Computed values

Compound & Space group & Case & Functional & Lowest ω$_{opt}$(Γ) (< 0 if imaginary) [cm⁻¹] \\
\hline
MgHg$_4$Se$_4$Te & I$\bar{4}$m2 & - & PET-OMat-S (machine-learned potential) & 19.15 \\
LiAlS$_2$ & P$\bar{4}$m2 & - & PET-OMAD-S (machine-learned potential) & 132.2 \\
CdHg$_3$O$_4$ & Pm & (010) in-plane biaxial strain of +1% & PET-MAD-S 1.6+D3(BJ) (machine-learned potential) & 45.03 \\
W$_2$AlNi & Pmm2 & - & MACE-MPA-0 (machine-learned potential) & -49.11 \\